{"compound": "alpha-gallium mononitride", "system": "mercury atom occupying a gallium lattice site, charge +1, spin 1, about Cs symmetry, nucleus: Ga with 4 N at 1.93 to 1.95 Å, 3.91 Å from the atom with the most spin, mean of 2 alike", "method": "r²SCAN on HSE06 geometries", "⁶⁹Ga nuclear quadrupole coupling eQV_zz/h [MHz]": -7.28, "net unpaired spin inside the atomic Voronoi polyhedron [electrons]": 0.002}
{"compound": "low-cristobalite SiO2(101) (single-silanol coverage: 4.9 nm⁻²)", "system": "band of the Mo-O stretch of O bonded to Mo (one mode per cell) at the reacting site after the step O-MoOCl3* + H2O → O-MoOCl2(OH)* + HCl (earlier: MoOCl4 binds at O-H and loses Cl as HCl), 1.6 nm² surface cell", "method": "DFT-PBEsol", "remark": "not checked against measurements; the product may have lower forms", "surface-normal component of the infrared intensity per cell [km/mol]": 39}
{"compound": "beta-carborundum", "system": "fluorine atom occupying a carbon lattice site, overall spin moment 0 μB when the defect charge is +3, 1 μB when it is +2", "method": "HISS", "mass-weighted displacement ΔQ between charge states +3 and +2 [amu^½ Å]": 0.57, "maximum displacement of any atom between the q = +3 and q = +2 geometries [Å]": 0.10}
{"compound": "HfO2(001) (monoclinic, clean surface)", "system": "surface Hf atom (bonded to 5 O, and to S of the adsorbate; 0.8 Å below the adsorbate-free surface's top heavy atom) beside intact adsorbed H2S, at a coverage of 0.95/nm²", "method": "PBEsol ΔSCF on r²SCAN+rVV10 geometries", "remark": "its lab check passed, but had no case like this; the surface is metastable, as it has a lower form; at best metastable, as a reacted form is lower; less sure for a transition metal in a compound", "EB(Hf 4f7/2) − EB(substrate Hf 4f7/2) [eV]": 0.00}
{"compound": "bare Au(111) surface", "system": "ordered monolayer of the phosphonic acid C18H39O3P (R-PO(OH)2 → RPO3* + H2, R = octadecyl), molecules packed at 4.58 per nm², 1 to a cell", "method": "r²SCAN+rVV10 on rev-vdW-DF2 geometries", "remark": "not checked against measurements; without the herringbone reconstruction", "reaction energy per molecule relative to the uncoated surface and gas-phase molecules (negative = favorable) [eV]": -0.26, "substrate work function before coating [eV]": 5.25}
{"compound": "complexation reaction [V(H2O)6]³⁺ + C6H4O2²⁻ = [V(C6H4O2)(H2O)4]⁺ + 2 H2O in water", "system": "ligand, in any protonation state: catecholate", "method": "r²SCAN-D4/SMD//B3LYP-D4 with 12 explicit outer waters", "remark": "the same calculation in ωB97M-V/SMD missed its lab check; the method's mean absolute error on like measurements is 2.9 log units", "lg K for complex formation at 25 °C": 23.3}
{"compound": "NbSi2", "space_group": "P6222", "system": "C40 structure, in shear on (0001) along [01-10], other stresses relaxed", "method": "DFT-r2SCAN", "length of the most stretched Si–Si bond at 17.5% shear strain [Å]": 2.704, "length of the most stretched Si–Si bond at 19.7% shear strain [Å]": 2.727, "length of the most stretched Si–Si bond at 20.4% shear strain [Å]": 2.759, "length of the most stretched Si–Si bond at 21% shear strain [Å]": 2.782, "length of the most stretched Si–Si bond at 21.4% shear strain [Å]": 2.825, "length of the most stretched Si–Si bond at 21.9% shear strain [Å]": 2.834}
{"compound": "clean (100) surface of silicon with p(2×2) ordering of buckled dimers", "system": "surface Si atom (bonded to 3 Si, and to Zr of the adsorbate; 0.1 Å below the adsorbate-free surface's top heavy atom; one of 2 alike) beside intact adsorbed Zr(NEtMe)4, at a coverage of 0.42/nm²", "method": "PBEsol ΔSCF on r²SCAN+rVV10 geometries", "remark": "its lab check passed, but had no case like this; partly dissociated, with a bond stretched by over 18%", "Si 2p3/2 binding energy (referenced to the vacuum level of the adsorbate-free surface, calibrated to one measured line) [eV]": 103.66, "EB(Si 2p3/2) − EB(substrate Si 2p3/2) [eV]": -0.68}
{"compound": "amorphous indium zinc oxide with an atomic In:Zn ratio of 1:2", "system": "Zn atom (with a share of the trapped electrons; neighbours O at 2.03, 2.09 and 2.11 Å; nearest metal Zn at 2.42 Å; 4.84 Å from the defect) at an O vacancy holding one H (charge -1; as H on metal; the missing O was bonded to 3 In and 2 Zn; nearest metals In at 1.8 Å, Zn at 2.1 Å, In at 2.3 Å, In at 2.8 Å and Zn at 2.9 Å)", "method": "DFT-r2SCAN", "remark": "such values missed their lab check; a learned potential made the glass; it may ionize in a larger cell; metals trap two of the electrons, and in HSE06 such forms are almost never as stable as charge +1", "C_Q(⁶⁷Zn) [MHz]": 16.2, "EFG tensor asymmetry": 0.65}
{"compound": "gaseous B(OiPr)3", "system": "name: triisopropoxyborane", "method": "G0W0@ωB97X-D3(BJ)//ωB97X-D3(BJ)", "negative of the energy of occupied level 13 relative to vacuum, counted from the highest, degenerate levels grouped [eV]": 15.6, "negative of the energy of occupied level 14 relative to vacuum, counted from the highest, degenerate levels grouped [eV]": 17.1, "negative of the energy of occupied level 15 relative to vacuum, counted from the highest, degenerate levels grouped [eV]": 17.8, "negative of the energy of occupied level 16 relative to vacuum, counted from the highest, degenerate levels grouped [eV]": 19.6, "negative of the energy of occupied level 17 relative to vacuum, counted from the highest, degenerate levels grouped [eV]": 19.9}
{"compound": "h-BN", "space_group": "P63/mmc", "system": "Mg on B's site next to Mg on B's site, at the measured lattice, charge -1, spin 1/2, about C1 symmetry, nucleus: N with 3 B at 1.41 to 1.48 Å, 2.42 Å from the atom with the most spin", "method": "r²SCAN on HSE06 geometries", "remark": "this charge is never the stable one", "quadrupolar coupling constant CQ for nitrogen-14 [MHz]": 0.55, "net unpaired spin inside the atomic Voronoi polyhedron [electrons]": 0.023}
{"compound": "a single Cl adatom on bare wurtzite ZnO(10-10)", "method": "HSE06+D3(BJ)//r²SCAN+rVV10", "remark": "not checked against measurements; the program warned about an electronic state", "energy of adsorption from the free atom (negative for stable adsorption) [eV]": -1.239}
{"compound": "wurtzite AlN", "space_group": "P63mc", "system": "Y on Al's site next to interstitial N, charge -1, atom: Y with 6 N at 2.18 to 2.83 Å, part of the defect", "method": "HSE06 ΔSCF on r²SCAN geometries", "remark": "such values missed their lab check, which had only other elements", "ΔEB(Y 3d) relative to Y_Al (q = 0) [eV]": -1.30}
{"compound": "gaseous WOI2", "system": "name: diiodooxotungsten", "method": "binary-encounter-Bethe (BEB) theory on G0W0 levels//ωB97X-D3(BJ)", "remark": "not checked against measurements", "maximum total electron-impact ionization cross section [Å²]": 17.2, "electron impact energy at maximum σ_ion [eV]": 60}
{"compound": "tetragonal BaTiO3", "space_group": "P4mm", "system": "Ag on Ba's site", "method": "DFT-r2SCAN", "remark": "the perfect host is probably unstable at 0 K", "closest silver–oxygen distance, charge state +1 [Å]": 2.01, "Ag displacement from the ideal lattice site, charge state +1 [Å]": 1.31, "closest silver–oxygen distance, charge state -1 [Å]": 2.62, "Ag displacement from the ideal lattice site, charge state -1 [Å]": 0.27}
{"compound": "aqueous cleavage of the Si-C bond of SiF3-C2H5 (a cluster model of a low-k film, as made or after a plasma) by OH⁻", "system": "explicit solvation by 3 further H2O, 1 mol dm⁻³ etchant, by an associative mechanism", "method": "PBE0-D3(BJ)/SMD//B3LYP-D4", "remark": "this method missed its lab check", "Gibbs energy of activation at 25 °C taken as the largest increase from the reactants or any preceding minimum [kJ/mol]": 137.5, "per-bond log10 TST rate (rate in s⁻¹) for 1 M etchant at T = 25 °C": -11.3}